* Ru(C6H4F3S)(C5H5) in solid form, molecular crystal, space group P-1, 2 formula units per primitive cell: r²SCAN-D4//rev-vdW-DF2 (remark: the same calculation in rev-vdW-DF2 missed its lab check on differences between like compounds; melting and decomposition are ignored; this method overstates metal-organics' vapor pressures, on average over tenfold) log10(p_vap/Pa) at 25 °C 1.6, log10(p_vap/Pa) at 75 °C 3.7, log10(p_vap/Pa) at 125 °C 5.2, T_sub(P_vap = 1 Torr) 309 K
* solid Al3(NMe2)3H6, molecular crystal, space group P21/c, 4 formula units per primitive cell: r²SCAN+rVV10//rev-vdW-DF2 (remark: the same calculation in rev-vdW-DF2 missed its lab check on differences between like compounds; melting and decomposition are ignored) log10(p_vap/Pa) at 25 °C -2.3, log10(p_vap/Pa) at 100 °C 1.1, log10(p_vap/Pa) at 150 °C 2.7, log10(p_vap/Pa) at 200 °C 4.0, T_sub(P_vap = 1 Torr) 403 K
* solid Ni(C12H28NP2STe)2 (C12H28NP2STe has SMILES CC(C)P(=S)(N=P([Te-])(C(C)C)C(C)C)C(C)C), molecular crystal, space group P-1, 1 formula unit per primitive cell: rev-vdW-DF2 (remark: this method missed its lab check on differences between like compounds; melting and decomposition are ignored; this method overstates metal-organics' vapor pressures, on average over tenfold; this functional's sublimation energies depend on the pseudopotentials) log10(p_vap/Pa) at 25 °C -18.3, log10(p_vap/Pa) at 300 °C 0.5, log10(p_vap/Pa) at 350 °C 2.1, log10(p_vap/Pa) at 400 °C 3.5, T_sub(P_vap = 1 Torr) 623 K
* solid Mo(C5H4tBu)2Cl2, molecular crystal, space group P21: r²SCAN-D4//rev-vdW-DF2 (remark: the same calculation in rev-vdW-DF2 missed its lab check on differences between like compounds; melting and decomposition are ignored; this method overstates metal-organics' vapor pressures, on average over tenfold) log10(p_vap/Pa) at 25 °C -7.6, log10(p_vap/Pa) at 225 °C 2.2, log10(p_vap/Pa) at 275 °C 3.5, log10(p_vap/Pa) at 325 °C 4.6, T_sub(P_vap = 1 Torr) 497 K